Simulation summary

| Crystal | Space group | Functional | Remark | Electron band mass [m₀] |
|---|---|---|---|---|
| Rb2NaInI4 | P2/m | MVS | - | 0.58 |
| Al5AsNP3 | R3m | MS0 | - | 0.25 |
| CaI6RbSb | P312 | PBEsol | - | 1.00 |
| Zr2Ir2BiSb | P-4m2 | r2SCAN | - | 0.19 |
| Rb2PoI6 | I4/m | LDA | - | 0.55 |
| ordered MoS1.2Se0.8 | Cm | rVV10 | doubtful | 0.71 |
| CaBi2O6 | P-31m | PBEsol+D3(BJ) | - | 0.28 |
| magnesium zinc tungsten nitride (MgZn2WN4) | I-42m | r2SCAN | - | 0.65 |